{"formula": "Ti2Ba3S7", "sg": "I4/mmm, #139", "xc": "DFT (r2SCAN)", "electron mass (in the ab plane) [m_e]": 0.17}